When a vacant O site with NH introduced, near the interface of amorphous HfO2 on amorphous InGaZn4O7 (at a depth of 0.6 Å in amorphous InGaZn4O7 from interface 1) is calculated with TASK (remark: one site in one model; a metastable level in HSE06; the passivant doesn't stay bonded at the defect; includes a wider rearrangement of the stack; the same calculation in HSE06 missed its lab check), the transition level above valence band of amorphous InGaZn4O7 (+4/+3) is 1.05 eV. We ran HISS on C_i near the a-Al2O3/a-InGaZn4O7 interface (1.3 Å into the amorphous Al2O3 from interface 2, bonded to 2 O + 1 Zn at charge +2, bonded to 1 Al + 1 In + 2 O at charge 0) (remark: one site in one model; a metastable level in HSE06; includes a wider rearrangement of the stack; not converged with the cell's size; the same calculation in HSE06 missed its lab check) and found that its transition level above valence band of amorphous InGaZn4O7 (+1/0) is 3.07 eV.